Compound, Symmetry, Case, Theory, Remark, Result
AlFe3V2, P4/mmm, -, GGA-PBEsol, -, total magnetic moment per atom 0.12 μB/atom
Fe2Co3, I4/mmm, -, HSE, -, D(E) averaged from about 0.4 eV below to about 0.4 eV above E_F 0.218 states/eV per atom; spin polarisation near the Fermi level -4.55 %; maximum atom-resolved spin moment 3.216 Bohr magnetons
scheelite-type O4ScV, I41/a, "(001) facet, 13.2 Å thick film", GGA-PBEsol, -, surface energy σ 0.63 J/m2
AuSn4Sb2, C2/m, -, PET-OMAD-S (machine-learned potential), -, lowest zone-centre optic mode frequency (negative when imaginary) 27.43 cm⁻¹
Ce2Si7, Cmmm, -, HSE, doubtful: it includes the strain energy of another functional's geometry, formation energy -0.34 eV atom⁻¹
NbMo3S4Se4, Pmm2, "Cl substituting for S (next to 3 Mo), 1 in 16", PET-OMat-S (machine-learned potential), doubtful: it includes the strain energy of another functional's geometry, substitution energy E_sub 0.40 eV
Ni2PTe2, P63/mmc, "Pt_{Ni} center, 1/12 substitution", r²SCAN-L, -, D(E) averaged from about 0.4 eV below to about 0.4 eV above E_F 0.555 states/eV per atom
GaPt4Sn, P4/mmm, -, r²SCAN, -, D(E) averaged from about 0.4 eV below to about 0.4 eV above E_F 0.319 states/eV per atom